Calculated properties

When the reaction [C2H5O]* + HfCp(NMe2)3 → NMe2* + [C2H5O]Hf(C5H5)(NMe2)2 (HfCp(NMe2)3 = (cyclopentadienyl)tris(dimethylamido)hafnium) at a full inhibitor layer of ethanol (bound by EtOH + OH* → C2H5O* + H2O; 5.9 per nm²), less one molecule per cell, on amorphous HfO2 with 6.7 OH per nm² (1.19 nm² cell) is calculated with r2SCAN+rVV10 (remark: not checked against measurements; in the adsorbed product the ligand only bridges to the surface; one patch of a glass that a learned potential made), the reaction energy (from the separated reactants to the adsorbed products) is 1.47 eV. When a Cd dopant on a Si site in α-Si3N4 in No. 159 (Wyckoff 6c, CN = 4 (N), d_avg = 1.73 Å, μ_i = μ_i(elemental phase)) is calculated with rev-vdW-DF2 with HSE06 band edges (remark: not converged with the cell's size; not checked against measurements), the formation energy with Fermi level in mid gap is 5.62 eV and the most stable charge with Fermi level in mid gap is -2 e. We ran r2SCAN + harmonic transition-state theory on a twofold-coordinated N with a dangling bond (bonded to two Si) near Si3N4/GaN interfaces on polar GaN faces (5.2 Å into the amorphous Si3N4 from interface 1, the Ga face, (0001), of GaN against Si3N4, total charge 0, reaction: N• + H2 → N-H + H) (remark: one path at one site in one model; only H's modes are counted; no tunnelling; not checked against measurements) and found that its kinetic isotope effect on the forward rate, hydrogen over deuterium (at 125 °C) is 3.6, its kinetic isotope effect on the forward rate, hydrogen over deuterium (at 400 °C) is 2.5, its kinetic isotope effect on the reverse rate, hydrogen over deuterium (at 125 °C) is 2.5 and its kinetic isotope effect on the reverse rate, hydrogen over deuterium (at 400 °C) is 1.9. When Al(CH3)2ClF(ads) → Al(CH3)2F(ads) + Cl(ads) on Al-terminated RuAl(100) is calculated with RPBE//rev-vdW-DF2 (remark: this method puts whole depositions too far uphill), the reaction energy (each species adsorbed separately) is 0.11 eV. When W on Sc's site in L12 Al3Sc in Pm-3m is calculated with RPBE (remark: not checked against measurements), the relaxation volume is -10.7 Å³, the slope of the formation energy with tensile biaxial strain in the (001) plane is 87 meV/% and the slope of the formation energy with tensile strain under uniaxial stress along [100] is 36 meV/%. When a Zn atom (bonded to 4 O; 2.62 Å from the defect) at an O vacancy holding one H (charge +1; as H on metal; the missing O was bonded to 2 Ga and 1 Zn; nearest metals Ga at 1.8 Å, Ga at 1.9 Å, Zn at 2.6 Å, Zn at 3.0 Å and Zn at 3.2 Å) in low-density a-InGaZnO4 (ρ = 5.24 g/cm³) is calculated with DFT-r2SCAN (remark: such values missed their lab check; a learned potential made the glass), the quadrupole coupling C_Q of ⁶⁷Zn is -37.9 MHz and the field-gradient asymmetry η is 0.76. When gaseous SiMe4 (name: tetramethylsilane) is calculated with binary-encounter-Bethe (BEB) theory on Hartree-Fock orbitals with an ωB97M-V threshold (remark: not checked against measurements), the peak total electron-impact ionization cross section is 15.5 Å² and the electron energy at the peak of the ionization cross section is 70 eV. When the decomposition of surface-bound CH3CH2I to surface-bound C2H5 and iodine adatom on Ni(111) is calculated with r2SCAN+rVV10//rev-vdW-DF2 (remark: the same calculation in rev-vdW-DF2 missed its lab check; only an estimate, as no saddle converged), the activation barrier from the adsorbed reactant is 0.41 eV and the energy of the transition state relative to the gas-phase reactant is -0.78 eV. We ran B2GP-PLYP-D3(BJ)//ωB97X-D3(BJ) on the gas-phase dissociative ionization e⁻ + SnHMe2 → SnMe2⁺ + H + 2 e⁻ (remark: not checked against measurements) and found that its thermochemical threshold energy at 0 K is 9.50 eV. We ran DFT-HSE06 on polar Pca2₁ HfO2 with cation-site fractions of 6.25% Gd and 6.25% Nb (0 GPa, Hf28Gd2Nb2O64 quasirandom supercell, single configuration, single domain, 1-axis on the long axis, 3-axis on the polarization vector as defined from cubic fluorite) (remark: not checked against measurements) and found that its elastic constant C11 is 347 GPa, its elastic constant C22 is 407 GPa, its elastic constant C33 is 398 GPa, its elastic constant C23 is 129 GPa, its elastic constant C13 is 99 GPa and its elastic constant C12 is 132 GPa. When bis(tert-butylimido)bis(dimethylamido)molybdenum adsorbed on a full inhibitor layer of bis(dimethylamino)dimethylsilane (bound by SiMe2(NMe2)2 + H* → SiC4H12N* + C2H7N; 2.1 per nm²) on non-crystalline SiO2 with 4.1 surface OH groups per square nanometer (cell footprint 1.45 nm²) is calculated with transition-state theory on rev-vdW-DF2//r2SCAN+rVV10 (remark: not checked against measurements; one patch of a glass that a learned potential made; the slab has a lower form; with estimated vibrations), the log10 of the rate constant of molecular desorption in s⁻¹ (150 °C) is 12.4. When the aqueous conversion of [Zn(C2HO4)(H2O)4]⁺ (octahedral, singlet, ligand bound by 2 carboxyl O, protonated at carboxyl O) to [Zn(C2HO4)(H2O)3]⁺ (trigonal bipyramidal, singlet, ligand bound by 2 carboxyl O, protonated at carboxyl O) (balanced by liquid water; ligand, in any protonation state: oxalate) is calculated with PBE0-D3(BJ)/SMD//B3LYP-D4 with no outer waters (remark: not checked against measurements), the standard Gibbs energy change at 25 °C is 7.7 kJ/mol. When gaseous W(O)H4 is calculated with PBE0-D3(BJ), the W-O distance (centre to ligand) is 1.665 Å, the shortest W-H distance (centre to ligand) is 1.679 Å, the longest W-H distance (centre to ligand) is 1.764 Å, the intrinsic atomic orbital charge on the central W is 1.16 e and the Bader charge on the central W is 2.09 e. We ran LAK on r2SCAN geometries on a Zn atom (neighbours O at 1.91, 1.92 and 2.00 Å; H at 1.69 Å; nearest metal In at 3.02 Å; 1.69 Å from the defect) at an O vacancy holding two H (charge 0; as two H on metals; the missing O was bonded to 3 In and 1 Zn; nearest metals In at 2.1 Å, Zn at 2.3 Å, In at 2.5 Å, In at 2.6 Å and Zn at 3.4 Å) in amorphous 1:1:2 indium-gallium-zinc oxide (remark: such values missed their lab check; a learned potential made the glass; includes a lasting rearrangement of the glass) and found that its quadrupole coupling C_Q of ⁶⁷Zn is 34.0 MHz and its field-gradient asymmetry η is 0.65. When the reaction CF3C(O)CHC(CF)O* → CC(O)CHC(CF3)O* + F* on Ru(0001) is calculated with r2SCAN+rVV10//rev-vdW-DF2 (remark: not checked against measurements), the reaction energy (each species adsorbed separately) is -0.93 eV. We ran r2SCAN + T-matrix and Boltzmann transport on a B dopant on an In site in bixbyite In2O3 (neutral B_In, C2 host site, B relaxed into an interstitial-vacancy-like configuration) (remark: this method missed its lab check) and found that its lattice thermal conductivity at 300 K (1e17 defects/cm³) is 13.4 W/(m K), its lattice thermal conductivity at 300 K (1e18 defects/cm³) is 13.3 W/(m K), its lattice thermal conductivity at 300 K (1e19 defects/cm³) is 12.6 W/(m K) and its lattice thermal conductivity at 300 K (1e20 defects/cm³) is 9.14 W/(m K). We ran ωB97M-V//ωB97X-D3(BJ) on the gas-phase dissociation In(O2CH)2 → In(O2CH) + O2CH (remark: not checked against measurements) and found that its bond dissociation energy at 0 K is 2.23 eV. When the product complex of the gas-phase protolysis Ti(N(CH3)2)4 + N2H4 → Ti(N(CH3)2)3(NH2NH) + HN(CH3)2 (2S+1 = 1) is calculated with PBE0-D3(BJ)//ωB97X-D3(BJ) (remark: not checked against measurements), the enthalpy at 298 K relative to the separated reactants is -38.1 kJ/mol. We ran scalar-relativistic MP2 on a pair of neutral Mg and Pd atoms in vacuum (lowest electronic state found, classical scattering, repulsive part of the potential, vs. center-of-mass energy) (remark: not checked against measurements) and found that its momentum-transfer cross section (at 100 eV) is 3.56 Å² and its momentum-transfer cross section (at 300 eV) is 2.13 Å². When N_Si in RhSi(011) (MnP type, Si termination, depth 4.2 Å) (N relaxes to an off-site position, axes chosen so that b < a < c) is calculated with BEEF-vdW on rescaled rev-vdW-DF2 geometries (remark: the same calculation in rev-vdW-DF2 missed its lab check on pure metals), the substitution energy (N taken from gaseous NH3 minus 3/2 H2, Si returned to solid Si) is 4.54 eV. When the saddle point for the gas-phase RuCl4 + BH3 → RuHCl3 + BH2Cl ligand-exchange reaction (spin multiplicity 1, reaction step 2/2) is calculated with ωB97X-D3(BJ), the B-Cl distance (bond that the reaction forms) is 1.77 Å and the B-Cl Mayer bond order (bond that the reaction forms) is 1.19. When the band of the symmetric B-H stretch of BH3 bonded to Si (one mode per cell) at the reacting site after the step B2H6(g) → BH3* + BH3(g) (at an adatom and the nearest rest atom (bare Si and bare Si)) on clean Si(111)-2×2 with adatoms (cell covering 1.5 square nanometres) is calculated with rev-vdW-DF2 (remark: the product may have lower forms), the harmonic wavenumber is 2325 cm-1. We ran r2SCAN+rVV10 on a 2-atom Pt cluster on graphene (lowest form found, unreacted with the surface) (remark: this method missed its lab check) and found that its binding energy per atom against isolated adatoms (positive if bound) is 0.76 eV, its energy to detach one atom as an isolated adatom is 1.52 eV, its energy per atom relative to the bulk metal is 3.61 eV and its binding energy per atom against free atoms (positive if bound) is 2.50 eV. When gaseous FeF(CO)4 (name: tetracarbonylfluoroiron) is calculated with ωB97M-V//ωB97X-D3(BJ), the change in the anion's energy on relaxing from the neutral's geometry is -0.81 eV.